According to ωB97M-V without VV10//ωB97X-D3(BJ), gaseous SiMeCl3 (name: trichloro(methyl)silane) (remark: not checked against measurements) has a mean static electronic polarisability of 11.5 Å3.
According to ωB97M-V without VV10//ωB97X-D3(BJ), gaseous TiCl(OMe) (name: chloro(methoxo)titanium) (remark: not checked against measurements) has a mean static electronic polarisability of 11.2 Å3.
At the ωB97M-V without VV10//ωB97X-D3(BJ) level, gaseous BeBr (name: beryllium monobromide) (remark: not checked against measurements) shows a mean static electronic polarisability of 7.21 Å3.
According to ωB97M-V without VV10//ωB97X-D3(BJ), gaseous CH2NHMe (name: methylaminomethyl radical) (remark: not checked against measurements) has a mean static electronic polarisability of 6.07 Å3.
At the ωB97M-V without VV10//ωB97X-D3(BJ) level, gaseous W(CO)4(SMe2) (name: tetracarbonyl(dimethyl sulfide)tungsten) (remark: not checked against measurements) shows a mean static electronic polarisability of 24.2 Å3.
According to ωB97M-V without VV10//ωB97X-D3(BJ), gaseous RhBr2 (name: rhodium dibromide) (remark: not checked against measurements) has a mean static electronic polarisability of 13.1 Å3.
According to ωB97M-V without VV10//ωB97X-D3(BJ), gaseous SiMe2I2 (name: diiododimethylsilane) (remark: not checked against measurements) has a mean static electronic polarisability of 18.0 Å3.
According to ωB97M-V without VV10//ωB97X-D3(BJ), gaseous NiCl2(NHMe2) (name: dichloro(dimethylamine)nickel) (remark: not checked against measurements) has a mean static electronic polarisability of 13.5 Å3.
According to ωB97M-V without VV10//ωB97X-D3(BJ), gaseous TiOBr2 (name: dibromooxotitanium) (remark: not checked against measurements) has a mean static electronic polarisability of 11.8 Å3.
According to ωB97M-V without VV10//ωB97X-D3(BJ), gaseous GaMe(dmae) (name: (2-dimethylaminoethoxo)(methyl)gallium) (remark: not checked against measurements) has a mean static electronic polarisability of 16.6 Å3.
At the ωB97M-V without VV10//ωB97X-D3(BJ) level, gaseous Mg(vinyl)2 (name: divinylmagnesium) (remark: not checked against measurements) shows a mean static electronic polarisability of 11.6 Å3.
At the ωB97M-V without VV10//ωB97X-D3(BJ) level, gaseous GeMe(NH2)3 (name: triamino(methyl)germane) (remark: not checked against measurements) shows a mean static electronic polarisability of 10.5 Å3.
According to ωB97M-V without VV10//ωB97X-D3(BJ), gaseous Rh(acac)2 (name: bis(acetylacetonato)rhodium) (remark: not checked against measurements) has a mean static electronic polarisability of 26.9 Å3.
According to ωB97M-V without VV10//ωB97X-D3(BJ), gaseous W(NH2) (name: amidotungsten) (remark: not checked against measurements; a ground state's spin is unsure) has a mean static electronic polarisability of 12.5 Å3.
According to ωB97M-V without VV10//ωB97X-D3(BJ), gaseous GeHEt (name: ethylhydridogermanium) (remark: not checked against measurements) has a mean static electronic polarisability of 9.37 Å3.
At the ωB97M-V without VV10//ωB97X-D3(BJ) level, gaseous MoO(OEt) (name: ethoxooxomolybdenum) (remark: not checked against measurements) shows a mean static electronic polarisability of 12.0 Å3.